DFT results

Crystal  System  Method  Remark  Ionization energy from the bulk VBM averaged over both surfaces [eV]
a free-standing (-101) film of 8 cation layers cut from monoclinic (P21/c) ZrO2  bare  one-shot HSE06 on r2SCAN+rVV10 orbitals and geometries  this method missed its lab check; the k-mesh can miss a band edge  7.41